NiCu5Al6 (Cmmm), (010) surface, 6.2 Å film; HSE12s; DOS within ~0.2 eV of EF 0.250 states/eV per atom
NiHf₂C (Cmcm, #63), (110)-oriented surface, 16.4 Å film; DFT-LDA; DOS within ~0.2 eV of EF 0.556 states/eV per atom
InY₅Se₄ (I4/m, #87), (110)-oriented surface, 12.9 Å film; MS-B86bl; DOS within ~0.2 eV of EF 0.362 states/eV per atom
Sr2In2Al (C2/m), (001) surface, 10.5 Å film; HSE12; DOS within ~0.2 eV of EF 0.345 states/eV per atom
NiCo₂Fe₃ (P3m1, #156); HISS (remark: not the ground state; doubtful: the cells may be in different spin or electronic states, so their differences needn't come from the stated change); DOS within ~0.2 eV of EF 0.302 states/eV per atom; spin polarisation near the Fermi level -38.30 %
Hg₂Rb₄O (C2/m, #12), (110)-oriented surface, 12.3 Å film; DFT (r2SCAN); DOS within ~0.2 eV of EF 0.439 states/eV per atom
CoIr₂Ge₄, (110)-oriented slab, about 10 Å thick (on the ordered crystal's own axes), with Si for the outermost Ge; hybrid DFT (HSE06); DOS within ~0.2 eV of EF 0.382 states/eV per atom
Pd₃Ta (Pmmn, #59), (100)-oriented surface, 4.5 Å film; hybrid DFT (HSE06); DOS within ~0.2 eV of EF 0.458 states/eV per atom
Ga₂Ca₃Ge₄ (C2/m, #12), (010)-oriented surface, 8.2 Å film; DFT (r2SCAN) (remark: doubtful: the cells may differ in a second way, such as a distortion that only some of them made, so their differences needn't come from the stated change); DOS within ~0.2 eV of EF 0.240 states/eV per atom
CrPd4Au4 (I4/mmm); AM05 (remark: not the ground state); DOS within ~0.2 eV of EF 0.716 states/eV per atom; spin polarisation near the Fermi level 47.58 %; largest local magnetic moment (spin contribution) 3.230 μB
GaCoFeCr (F4̄3m, #216), (110)-oriented surface, 6.0 Å film; DFT (PBEsol) (remark: doubtful); DOS within ~0.2 eV of EF 1.158 states/eV per atom; spin polarisation near the Fermi level 19.06 %; largest local magnetic moment (spin contribution) 1.423 μB
MgSn2 (C2/m), (110) surface, 9.2 Å film; DFT-LDA; DOS within ~0.2 eV of EF 0.503 states/eV per atom
Cu₅Ni₆Ta (P2/m, #10), (001)-oriented surface, 18.4 Å film; HSEsol; DOS within ~0.2 eV of EF 0.309 states/eV per atom
ZrHfAsP (P3̄m1, #164), (112̄0)-oriented surface, 9.2 Å film; vdW-DF3-opt2; DOS within ~0.2 eV of EF 0.486 states/eV per atom
TiWTa₂C₄ (I4̄m2, #119), (100)-oriented surface, 6.6 Å film; r2SCAN+SOC; DOS within ~0.2 eV of EF 0.394 states/eV per atom
Ir₂Sc₃Mg (P4/mmm, #123), (110)-oriented surface, 4.4 Å film; DFT (r2SCAN); DOS within ~0.2 eV of EF 0.860 states/eV per atom
Ti2Al (P63/mmc), (10-10) surface, 11.7 Å film; DFT-LDA; DOS within ~0.2 eV of EF 1.537 states/eV per atom
ScSnO2 (R-3m), (11-20) surface, 8.0 Å film; MS1; DOS within ~0.2 eV of EF 0.063 states/eV per atom
IrB (P4/nmm, #129); hybrid DFT (HSE06); DOS within ~0.2 eV of EF 0.236 states/eV per atom; Fermi velocity averaged over the Fermi surface 6.823 10⁵ m/s
Sr2LaAg6 (P6/mmm), (10-10) surface, 14.2 Å film; DFT (r2SCAN); DOS within ~0.2 eV of EF 0.524 states/eV per atom
Bi₂Hg (P3̄m1, #164), (101̄0)-oriented surface, 3.9 Å film; v2-sregTM; DOS within ~0.2 eV of EF 0.478 states/eV per atom
MnFe3PtPd, (110) film, about 8 Å thick (on the ordered crystal's own axes); hybrid DFT (HSE06); DOS within ~0.2 eV of EF 0.318 states/eV per atom; spin polarisation near the Fermi level -40.30 %; largest local magnetic moment (spin contribution) 4.123 μB
PdPt₄Fe₅ (P4/mmm, #123), (101)-oriented surface, 10.6 Å film; HSE03; DOS within ~0.2 eV of EF 0.398 states/eV per atom; spin polarisation near the Fermi level -37.36 %; largest local magnetic moment (spin contribution) 3.641 μB
Ag₂Au₄Pd₅ (P1̄, #2), (010)-oriented surface, 14.5 Å film; DFT (PBEsol); DOS within ~0.2 eV of EF 0.667 states/eV per atom
Sn₂GaZr₅ (I4/mcm, #140), (101)-oriented surface, 12.2 Å film; r2SCAN+SOC; DOS within ~0.2 eV of EF 0.909 states/eV per atom
Sn₇Au₂Ni₄, (001)-oriented slab, about 8 Å thick (on the ordered crystal's own axes); DFT (r2SCAN); DOS within ~0.2 eV of EF 0.582 states/eV per atom
MnP-type RhAs, (100)-oriented surface, 8.4 Å film; WC; DOS within ~0.2 eV of EF 0.672 states/eV per atom
ZrInSn (Cmcm), (001) surface, 8.3 Å film; HSEsol; DOS within ~0.2 eV of EF 0.599 states/eV per atom
AlRuMnTi (F4̄3m, #216), (110)-oriented surface, 8.4 Å film; WC; DOS within ~0.2 eV of EF 0.856 states/eV per atom; spin polarisation near the Fermi level -36.96 %; largest local magnetic moment (spin contribution) 3.281 μB
Sc6Ga2N (Fm-3m), (111) surface, 5.0 Å film; DFT (r2SCAN); DOS within ~0.2 eV of EF 1.237 states/eV per atom
In₃AsS₂ (Immm, #71), (100)-oriented surface, 7.9 Å film; r2SCAN+SOC; DOS within ~0.2 eV of EF 0.161 states/eV per atom
Ti6O (Cmmm), (010) surface, 8.1 Å film; DFT (PBEsol); DOS within ~0.2 eV of EF 1.443 states/eV per atom